DFT results

Compound & Space group & System & Method & Remark & Core-level B 1s binding-energy shift (relative to B on Al's site at charge 0) [eV] & Initial-state part of the B 1s shift (relative to B on Al's site at charge 0) [eV] & Final-state (screening) part of the B 1s shift (relative to B on Al's site at charge 0) [eV] \\
\hline
wurtzite AlN & P63mc & B on Al's site next to Ca on Al's site, charge -1, atom: B with 3 N at 1.45 to 1.57 Å, part of the defect & r2SCAN ΔSCF & such values missed their lab check, which had only other elements & -0.82 & -0.95 & 0.13 \\